Computed values

At the MACE-MPA-0 (machine-learned potential) level, a neutral Bi monovacancy (V$_{Bi}$) (9-fold site) in Bi$_3$Ca$_4$Ba$_2$F$_2$ (I4/mmm) (33-atom simulation cell, with respect to the elemental phases) shows a formation energy of 3.66 eV.

At the PBEsol level, a (11$\bar{2}$0)-oriented PtB surface (P$\bar{3}$m1) (6.1 Å slab) shows a calculated bandgap energy of 0.00 eV.